| formula | symmetry | case | method | remark | result |
|---|---|---|---|---|---|
| monoclinic zirconium dioxide | P2$_{1}$/c, No. 14 | Zr-site Sr adjacent to Zr-site Nb, charge 0, spin 1/2, about C1 symmetry, nucleus: Nb with 7 O at 1.83 to 2.30 Å, part of the defect, 3.92 Å from the atom with the most spin | HSE06 | transition-metal guests' couplings missed their lab check; this charge is never the stable one | isotropic part of the ⁹³Nb hyperfine tensor -0.25 MHz; anisotropic hyperfine constant b of ⁹³Nb (A∥ = a + 2b) 0.23 MHz |
| monoclinic hafnia | - | Hf-site Y adjacent to Hf-site Nb, charge -1, spin 1/2, about C1 symmetry, nucleus: Nb with 7 O at 2.00 to 2.26 Å, part of the defect and with the most spin | HSE06 | transition-metal guests' couplings missed their lab check; much of the isotropic part may be the PAW potential's error; the PAW potential put a test molecule's isotropic part far off; the orbital term is left out, and may be large | isotropic part of the ⁹³Nb hyperfine tensor -254 MHz |